DFT results

Task: estimate the r²SCAN+rVV10+SOC result for CsAgBr2 (R-3m) (remark: doubtful).
Answer: hole conductivity effective mass (directional harmonic mean) 1.024 m_0

Q: What does PBEsol give for SrCu2GeSi (I4mm) (remark: without LO-TO splitting)?
A: The highest-frequency Γ mode without LO–TO splitting is 298 cm^-1.

Task: estimate the r2SCAN result for Zr2TaSiC4 (P3m1) (+3% biaxial strain in the (11-20) plane).
Answer: ε⊥ (normal to the (11-20) plane) -2.163 %

Task: estimate the r2SCAN result for tetragonal BaZnBiF (P4/nmm).
Answer: volume 25 Å³ per atom

Q: What does HSE12+SOC give for trigonal AlInWO6 (P312)?
A: The aggregate compressional wave velocity VP is 7.670 km/s, the transverse elastic wave velocity in the polycrystal is 4.353 km/s and the Debye characteristic temperature from elastic data is 661.0 K.

Task: estimate the rVV10 result for SrMnSn (P4/nmm).
Answer: computed Eg 0.0 eV

Q: What does M06-SX give for cubic Co3InN (Pm-3m) (keeping the Co3PdN lattice)?
A: The largest local magnetic moment (spin contribution) is 1.088 μB.

Task: estimate the PBEsol result for tetragonal ordered AlAs0.4Sb0.6 (I-4m2) (remark: doubtful).
Answer: static dielectric constant 13

Q: What does r2SCAN give for rhombohedral Mg2LaNbO6 (R3)?
A: The static dielectric constant is 19.

Q: What does SG4 give for monoclinic Sn5GeSi3C (Cm) (under 0.5 GPa pressure)?
A: The volume is 24 Å³ per atom.

Task: estimate the PBEsol result for TaNbCN (Pmn21).
Answer: minimum optical phonon frequency ω_min at the Γ point (imaginary modes negative) 145.6 cm^-1, λ 0.422 and mean free path of electrons at 300 K 6.700 nm

Q: What does PBEsol give for monoclinic YScNb2O8 (P2)?
A: The volume is 12 Å³ per atom.

Task: estimate the r2SCAN result for Ba2AuO2F (R-3m).
Answer: volume 22 Å³ per atom

Task: estimate the rVV10 result for hexagonal hydrogen (P63/mmc) (under 2 GPa pressure) (remark: doubtful: two programs disagree under rVV10).
Answer: volume 7 Å³ per atom

Q: What does GFN1-xTB (tight binding) give for GaAl2P2As (P3m1) (+2.25% biaxial strain in the (0001) plane, other dimensions held)?
A: The strain energy is 10.28 meV atom⁻¹ and the mean in-plane stress σ∥ (positive = tensile) is 3.235 GPa.

Task: estimate the r2SCAN result for Al2PAs (P3m1) (at 0.5 GPa).
Answer: volume 22 Å³ per atom